Task: estimate the SevenNet-l3i5 (machine-learned potential) result for AsGa$_{4}$Sb$_{3}$ (space group Amm2).
Answer: E$_{f}$ -0.17 eV atom⁻¹

Task: estimate the DFT (PBEsol) result for Pb2TiSnO6 (space group Pmm2).
Answer: E$_{f}$ -1.91 eV atom⁻¹